First-principles data

clean (110) surface of tungsten, surface W atom (bonded to 10 W, and to Ru of the adsorbate; 0.1 Å above the adsorbate-free surface's top heavy atom) beside the adsorbed product of the step Ru(dmbd)(CO)3 → Ru(dmbd)(CO)2* + CO* (dmbd = 2,3-dimethylbutadiene), coverage 0.88 per nm² / r2SCAN ΔSCF on r2SCAN+rVV10 geometries (remark: its lab check passed, but had no case like this; the product may have lower forms) / W 4f7/2 BE (vs. E<sub>F</sub>, one-point calibration to experiment) 31.43 eV / XPS chemical shift of W 4f7/2 from the substrate component 0.04 eV / initial-state W 4f7/2 chemical shift referenced to the substrate signal 0.16 eV / final-state relaxation term in BE(W 4f7/2) − BE(substrate W 4f7/2) -0.12 eV